First-principles data

Task: estimate the DFT-LDA result for a neutral interstitial O atom in tetragonal CaMg₁₄Zr (P4/mmm) (32-atom cell).
Answer: density of states within about 0.4 eV of the Fermi level 0.571 states/eV per atom

Q: What does HISS give for cubic Mo₆GaSi (Pm-3)?
A: The density of states within about 0.4 eV of the Fermi level is 0.373 states/eV per atom.

Q: What does DFT (PBEsol) give for orthorhombic Lu₅Si₃O (Fmmm)?
A: The density of states within about 0.4 eV of the Fermi level is 0.615 states/eV per atom.

Task: estimate the HSE06 hybrid DFT result for a neutral Co vacancy (6-fold site) in NbCo5 (F-43m) (24-atom cell).
Answer: density of states within about 0.4 eV of the Fermi level 0.409 states/eV per atom, spin polarisation near the Fermi level -27.63 %, net spin moment of the cell 31.21 μB and largest spin moment on one atom 2.015 μB

Q: What does r²SCAN-L give for tetragonal MgHfTi₂C (P4/mmm)?
A: The density of states within about 0.4 eV of the Fermi level is 0.610 states/eV per atom.

Q: What does BEEF-vdW give for a neutral Mg-on-Pd antisite (site 1 of 3) in Ba2MgPd4In3 (P-4m2) (30-atom cell)?
A: The density of states within about 0.4 eV of the Fermi level is 0.575 states/eV per atom.

Q: What does TASK give for orthorhombic Sc₄PAsBiSb (Imma)?
A: The density of states within about 0.4 eV of the Fermi level is 0.144 states/eV per atom.

Q: What does HSE12 give for Fe on the Al site in gamma-titanium aluminide (12.5% Fe) (remark: doubtful: the cells may be in different spin or electronic states, so their differences needn't come from the stated change)?
A: The density of states within about 0.4 eV of the Fermi level is 0.324 states/eV per atom.